Simulation summary

Crystal; Space group; Case; Theory; Result
LuCuO2; P63/mmc; -; DFT-r2SCAN; "phonon contribution to the Helmholtz free energy (T = 50 K) 55 meV atom⁻¹; phonon contribution to the Helmholtz free energy (T = 100 K) 51 meV atom⁻¹; phonon contribution to the Helmholtz free energy (T = 200 K) 37 meV atom⁻¹; phonon contribution to the Helmholtz free energy (T = 298 K) 14 meV atom⁻¹; phonon contribution to the Helmholtz free energy (T = 600 K) -94 meV atom⁻¹; phonon contribution to the Helmholtz free energy (T = 1000 K) -293 meV atom⁻¹"
Ag₂S₂O₇; No. 2; electrons as charge carriers; r2SCAN + spin-orbit coupling; "Seebeck coefficient at 900 K and a carrier concentration of 1e+18 cm⁻³ -549 uV/K; Seebeck coefficient at 900 K and a carrier concentration of 1e+19 cm⁻³ -352 uV/K; Seebeck coefficient at 900 K and a carrier concentration of 1e+20 cm⁻³ -168 uV/K"